DFT results

Crystal & Symmetry & Case & Functional & Remark & Result \\
\hline
adsorbate-free Ir (111) facet & - & O atom (bonded to C; O-C 1.14 Å; one of 3 alike) of intact adsorbed Mo(CO)6, coverage 0.98 per nm² & r²SCAN on r²SCAN+rVV10 geometries & at best metastable, as a reacted form is lower; a charge-transfer final state, so the main line may lie higher & Q$_{Bader}$ of O (final state, incl. core-hole charge) -0.71 e; ΔN$_{Bader}$ of the adsorbate (core-hole state minus ground state, overestimates charge transfer) 0.83 \\
gaseous SiCl(NH2)⁻ & - & doublet, anion of: amidochlorosilicon & ωB97X-D3(BJ) & - & zero point energy (ZPE) 0.709 eV; lowest vibrational frequency in the harmonic approximation 161 cm-1; highest harmonic vibrational frequency 3591 cm-1 \\
hexafluoroacetylacetone (enol) adsorbed on hydroxylated monoclinic HfO2(-111), with 2.3 terminal OH and 2.3 bridging OH per nm² & - & coverage 0.76 per nm², reacted: split into C5HO2F6 (on Hf) and H (on O), 1 O-H bond opened & HSE06-D3//r²SCAN+rVV10 & not checked against measurements; other products may be lower & energy of reactive adsorption from the gas phase, negative for exothermic adsorption -2.17 eV \\
gas-phase EI fragmentation pathway Ni(C$_{2}$H$_{4}$)(CO)$_{3}$ + e⁻ → [Ni(C$_{2}$H$_{4}$)(CO)$_{2}$]⁺ + CO + 2e⁻ & - & - & B2GP-PLYP-D3(BJ)//ωB97X-D3(BJ) & not checked against measurements; the double hybrid and the other functionals disagree & thermochemical reaction threshold ΔE(0 K) 10.45 eV \\
amorphous InGaZnO4 of low density (5.53 g/cm³) & - & Ga atom (neighbours O at 1.81, 1.82 and 1.83 Å; H at 1.73 Å; nearest metal Zn at 3.15 Å; 1.73 Å from the defect) at an O vacancy holding two H (charge +1; as two H on metals; the missing O was bonded to 1 Ga and 2 Zn; nearest metals Zn at 1.8 Å, Ga at 2.2 Å, Zn at 2.5 Å, Zn at 3.3 Å and Ga at 3.7 Å) & LAK on r²SCAN geometries & a learned potential made the glass; the structure isn't a minimum in HSE06; this form is never the stable one in HSE06 & s-orbital spin population in the atom's PAW sphere -0.002 electrons; α minus β p-electron population in the atom's PAW sphere 0.009 electrons; net spin of d character in the atom's projector augmented-wave sphere 0.011 electrons \\
Ta & P4$_{2}$/mnm, #136 & Cu in solid solution & r2SCAN & this method missed its lab check & activation energy for interstitial diffusion at equilibrium, referenced to the most stable site 3.10 eV \\
gas-phase reaction Hf(CH3O)3Cp + C6H5OH → Hf(OC6H5)(CH3O)2Cp + CH3OH & - & second reactant: a molecular model of a phenolic hydroxyl; surface modeled: an oxidised carbon mask, or a resist & PBE0-D3(BJ)//ωB97X-D3(BJ) & not checked against measurements & ΔH$_{rxn}$ at 298 K -12.4 kJ mol⁻¹ \\
substitutional Hf at a lattice site 0.8 Å below the stepped Ru(10$\bar{1}$5) surface & - & - & rev-vdW-DF2 & this method missed its lab check on pure metals & formation energy of substitutional Hf on the Ru site (referenced to the elemental solids) -1.82 eV; solute segregation energy (zero at the corresponding site 3.9 Å deep, negative where this site is more stable) -0.91 eV \\